Calculated properties

1. ordered Hf₀.₅Zr₀.₅O₂ in #7, nearest-neighbor F_O–F_O pair, polar orthorhombic phase, Hf and Zr in alternate (001) planes, charge +1, spin 1/2, on the O site with 1 Hf and 2 Zr at a mean 2.11 Å and the O site with 2 Hf and 1 Zr at a mean 2.11 Å, about C1 symmetry, nucleus: Zr with 7 O at 2.03 to 2.30 Å, 3.47 Å from the atom with the most spin: HSE06 (remark: not checked against measurements; this charge is never the stable one) ⁹¹Zr nuclear quadrupole coupling constant (NQCC) 23.4 MHz, nuclear quadrupole coupling asymmetry η 0.60
2. baddeleyite (ZrO₂), nearest-neighbor Cl_O–Si_Zr pair, charge 0, spin 1/2, on the O site with 3 Zr at a mean 2.09 Å, about C1 symmetry, nucleus: Zr with 6 O at 2.11 to 2.30 Å and 1 Cl at 2.54 Å, with the most spin: DD-PBE0 on HSE06 geometries (remark: not checked against measurements; this charge is never the stable one) ⁹¹Zr nuclear quadrupole coupling constant (NQCC) -24.2 MHz